First-principles data

r2SCAN+rVV10 gives MoO$_2$Cl$_2$ adsorbed on bare TiSi$_2$(001), Strukturbericht type C54 (not dissociated, surface concentration 0.64E14 cm-2) (remark: partly dissociated, with a bond stretched by over 18%; the thin slab distorts; the surface is metastable, as it has a lower form; at best metastable, as a reacted form is lower in r2SCAN+rVV10) a shortest bond length between an Mo atom of the adsorbate and an Ti atom of the surface of 3.05 Å, a shortest bond length between an Cl atom of the adsorbate and an Ti atom of the surface of 2.42 Å, a shortest bond length between an Mo atom of the adsorbate and an Si atom of the surface of 2.35 Å, a shortest bond length between an O atom of the adsorbate and an Ti atom of the surface of 1.87 Å, a shortest bond length between an O atom of the adsorbate and an Si atom of the surface of 1.75 Å and a largest change in Mo-O bond length on adsorption of 0.452 Å.
r2SCAN+rVV10 predicts that MoCl$_5$(ads) on TiN(111) with oxygen termination (1 ML, next nitrogen sites) and an H:O ratio of 1:3 in the terminating layer, H being bound to O (not dissociated, surface concentration 1.08E14 cm-2) (remark: an idealized termination; a bond of the surface opens) has a shortest bond length between an Mo atom of the adsorbate and an Ti atom of the surface of 3.08 Å, a shortest bond length between an Cl atom of the adsorbate and an Ti atom of the surface of 2.39 Å, a shortest bond length between an Mo atom of the adsorbate and an H atom of the surface of 1.74 Å, a closest H···Cl hydrogen-bonding contact, surface O-H as donor of 2.19 Å and a largest change in Mo-Cl bond length on adsorption of 0.343 Å.
rev-vdW-DF2 predicts that MoO2Cl2 adsorbed on bare Ti(0001) (coverage 0.84 per nm², intact) (remark: the program warned about an electronic state; partly dissociated, with a bond stretched by over 18%) has a shortest bond length between an Mo atom of the adsorbate and an Ti atom of the surface of 2.45 Å.